{"formula": "germanium vacancy close to the Ge(001)/GeO₂ interface", "case": "7.9 Å from interface 1 into the Ge, bonded to 4 Ge atoms", "xc": "TASK", "remark": "one site in one model; shallow levels aren't counted", "q(E_F = E_VBM), Ge [e]": -1, "q(E_F = E_C), Ge [e]": -3}